Computed values

According to DFT-r2SCAN, a free-standing 1.56 nm diameter [2-1-10] nanowire of TaN (space group P-6m2) (52 atoms per repeat, as Ta26N26, in a competing spin state with moments of up to 0.52 μB that sum to 2.76 μB) (remark: magnetic here, unlike the bulk, perhaps spuriously) has a ΔE per 52-atom cell with respect to the magnetic configuration with moments of up to 0.49 μB totalling 2.48 μB of -0.003 eV.